DFT results

Task: estimate the HSE06 result for neutral Ga on the Bi site (Ga_Bi) in Ca₂GaBi₄ (I4/mmm, tetragonal) (28-atom simulation cell, with respect to the elemental phases) (remark: doubtful: it includes the strain energy of another functional's geometry).
Answer: formation energy 0.63 eV

Q: What does vdW-DF-C09 give for neutral Na on the Sn site (Na_Sn) in Na₁₀SrSn₁₂ (I-43m, cubic) (46-atom simulation cell, with respect to the elemental phases) (remark: doubtful: it includes the strain energy of another functional's geometry)?
A: The formation energy is 1.18 eV.

Q: What does r²SCAN give for neutral H in an interstitial position (Hᵢ) in Ba₂Au₄Zn₃Ga (P-4m2, tetragonal) (30-atom simulation cell, with respect to the elemental phases)?
A: The formation energy is 0.13 eV.

Task: estimate the MACE-MPA-0 (machine-learned potential) result for a neutral Np vacancy in BaNpP2O8 (C2/c) (48-atom cell, from the pure elements).
Answer: formation energy 9.56 eV

Q: What does optPBE-vdW give for a neutral Ti-site vacancy (V_Ti) (next to 6 Ga, 2 Ti and 4 Zn) in Ti₅Zn₂Ga₅ (C2/m, monoclinic) (36-atom simulation cell, with respect to the elemental phases) (remark: doubtful: it includes the strain energy of another functional's geometry)?
A: The formation energy is 1.79 eV.

Task: estimate the PET-OMat-S (machine-learned potential) result for a neutral Y vacancy (next to 3 S and 3 Te) in Y3Te2S2 (P-1) (35-atom cell, from the pure elements).
Answer: formation energy 2.74 eV

Q: What does GGA-PBEsol give for a neutral Bi-site vacancy (V_Bi) in AgInBi (F-43m, cubic) (24-atom simulation cell, with respect to the elemental phases)?
A: The formation energy is 0.67 eV.

Q: What does HSE06 give for neutral N in an interstitial position (Nᵢ) in Y₆PSe₃S₂ (C2/m, monoclinic) (36-atom simulation cell, with respect to the elemental phases) (remark: doubtful: it includes the strain energy of another functional's geometry)?
A: The formation energy is -0.22 eV.

Task: estimate the GGA-PBEsol result for a neutral As-site vacancy (V_As) (4-fold site) in Ca₂AgCu₄As₃ (P-4m2, tetragonal) (30-atom simulation cell, with respect to the elemental phases).
Answer: formation energy 2.32 eV

Task: estimate the GGA-PBEsol result for a neutral Na vacancy in Na2GeO3 (Cm) (36-atom cell, from the pure elements) (remark: doubtful: it relaxed to a cell whose proportions differ from the given one's by over 8%).
Answer: formation energy 4.49 eV

Task: estimate the HSE06 result for a neutral Pt-site vacancy (V_Pt) (site 4 of 4) in Ca₂MgPt₇P₃ (I-4m2, tetragonal) (26-atom simulation cell, with respect to the elemental phases) (remark: doubtful: it includes the strain energy of another functional's geometry).
Answer: formation energy 2.22 eV

Q: What does PET-OMat-S (machine-learned potential) give for a neutral vanadium-site vacancy (v_V) in VRuFePt (Pmmm, orthorhombic) (32-atom simulation cell, with respect to the elemental phases)?
A: The formation energy is 2.79 eV.

Q: What does r²SCAN give for neutral Ge on the Sn site (Ge_Sn) (site 1 of 2) in SnGe₃ (R3m, rhombohedral) (supercell of 32 atoms, under germanium-rich conditions)?
A: The formation energy is 0.14 eV.

Task: estimate the r²SCAN+SOC result for a neutral Zn-site vacancy (V_Zn) (site 5 of 5) in Sr₂PtZn₇ (P-4m2, tetragonal) (30-atom simulation cell, with respect to the elemental phases) (remark: doubtful: it includes the strain energy of another functional's geometry).
Answer: formation energy 0.49 eV

Q: What does MACE-MPA-0 (machine-learned potential) give for a neutral Co-site vacancy (V_Co) (next to 8 Co, 2 Pt and 2 Rh) in RhCo₆Pt (P4/mmm, tetragonal) (32-atom simulation cell, with respect to the elemental phases)?
A: The formation energy is 1.51 eV.

Q: What does r²SCAN give for a neutral Al-site vacancy (V_Al) (10-fold site) in CaNi₄Al₈ (C2/m, monoclinic) (26-atom simulation cell, with respect to the elemental phases)?
A: The formation energy is 2.27 eV.